Computed values

The etch step (*Si)(*SiH)2SiH + HF(g) + H2O(g) → (*SiH)2SiHF + *SiH + H2O(g) (HF breaking the Si-Si back bond, with H2O as the proton's relay) on hydrogen-terminated silicon (110) with one Si-H bond per top-layer atom (1.25 nm² slab model) was studied in r2SCAN+rVV10 (remark: the saddle covers only part of the step), where its Si-F distance at the transition state (a bond that the reaction forms) equals 1.68 Å, its O-H distance at the transition state (a bond that the reaction forms) equals 1.02 Å, its Si-H distance at the transition state (a bond that the reaction forms) equals 2.78 Å, its fluorine–hydrogen separation in the transition state for the bond that breaks equals 1.41 Å, its oxygen–hydrogen separation in the transition state for the bond that breaks equals 0.99 Å and its TS bond distance of the Si–Si bond cleaved in the reaction equals 3.87 Å.

Within r2SCAN+rVV10, the etch step (*O)2SiF2 + CH3F(g) → (*O)SiF3 + *OCH3 (CH3F breaking the Si-O back bond; once the site has reacted with 1 HF) on F-terminated α-cristobalite SiO2(101) (4.9 F nm⁻²) (1.63 nm² slab model) is found to have a Si-F distance at the transition state (a bond that the reaction forms) of 1.72 Å, a O-C distance at the transition state (a bond that the reaction forms) of 2.18 Å, a fluorine–carbon separation in the transition state for the bond that breaks of 2.10 Å, a silicon–oxygen separation in the transition state for the bond that breaks of 1.71 Å and a lower bound on the imaginary frequency of the transition state of 468 1/cm.